the Ga–O bond-breaking reaction between the Ga silicate model cluster [Ga(OH)3-OSi(OH)3]⁻ and OH⁻ in aqueous medium (extra explicit H2O: 3, etchant: 1 mol/L, reaction type: hydrolysis) was studied in r2SCAN-D4/SMD//B3LYP-D4 (remark: this method missed its lab check; the change with temperature is unreliable; continuum solvation is poor at so high a charge; the metal has fewer neighbors than in many solids, so may react far more easily than its film; the metal may hold too few waters; ωB97M-V's barriers on metals are below measured ones; forms with a further bridge, which can be much lower, were left out), where its log10 of the per-bond transition state theory rate in s⁻¹ at 80 °C in 1 M etchant equals 8.1.
interstitial hydrogen in amorphous indium silicon oxide (In:Si = 5:1) (155-atom model no. 6, EF = E_CBM, chemical potential from ½H2) was studied in DD-PBE0 (remark: a learned potential made the glass; the activation energy is too high, to judge by measurements on In-Ga-Zn oxides), where its formation energy of the most stable site plus percolation barrier for migration, charge +1 equals 0.54 eV.